First-principles data

When vacancy-assisted Cu migration in NZr [Fm-3m, no. 225] (substitutional on the N site, paired with V_N) is calculated with PBEsol on r2SCAN geometries (remark: not checked against measurements; activation energies built on it missed their lab check), the migration barrier in all three dimensions is 3.06 eV and the highest transition-state energy among the impurity hops, referenced to the ground-state impurity–vacancy complex is 2.87 eV. When interstitial Al (Al_i) diffusion in B2Zr [P6/mmm, no. 191] is calculated with HSE06 on r2SCAN geometries (remark: not checked against measurements; a lower path may be missing; a hybrid on so coarse a k-mesh is unreliable in a metal), the migration barrier in all three dimensions is 4.37 eV. When Ga migration by the interstitial mechanism in alpha-Al2O3 [R-3c] (path: the lowest for long-range travel, charge +1) is calculated with HSE06 (remark: not checked against measurements), the diffusion energy barrier is 1.84 eV. We ran r²SCAN on diffusion of the interstitial C in bulk θ-CuAl2 (remark: not checked against measurements) and found that its energy barrier for migration is 0.85 eV. When diffusion of the Ga_Ti-V_Ti complex in C54 Si2Ti [Fddd, no. 70] (path: the lowest for long-range travel along one line) is calculated with GGA-PBEsol (remark: not checked against measurements), the diffusion energy barrier is 3.81 eV, the migration volume ΔV_m = ∂E_m/∂P is 10.6 Å^3, the dE_m/dε for in-plane biaxial strain, (001) plane (ε > 0 in tension) is -141 meV/% and the dE_m/dε (uniaxial stress ∥ [100], tensile ε > 0) is -18 meV/%. We ran GGA-PBEsol on diffusion of the Ru vacancy in bulk RuAl (remark: the same calculation in r2SCAN missed its lab check) and found that its energy barrier for migration is 2.19 eV. When Ni migration by the interstitial mechanism in diamond cubic Si [Fd-3m] (path: the lowest for long-range travel, charge 0) is calculated with GGA-PBEsol, the diffusion energy barrier is 0.06 eV. We ran RPBE on Ni vacancy in Ni2Al3 [P-3m1] (remark: the same calculation in r2SCAN missed its lab check on diffusion in compounds) and found that its activation energy for migration within the ab plane is 2.22 eV, its activation energy for diffusion in the basal plane (formation + migration), stoichiometric crystal at 300 °C is 2.92 eV, its activation energy for migration along [001] is 2.40 eV and its defect formation energy plus migration barrier along the c axis, stoichiometric crystal at 300 °C is 3.10 eV.